DFT results

Within ωB97X-D3(BJ), gaseous InH3(OH2)⁺ (doublet, in loosely held pieces, cation of: aquatrihydridoindium) is found to have a Hirshfeld atomic charge of In of 0.71 e and a Hirshfeld spin population ρ_spin(In) of 0.16.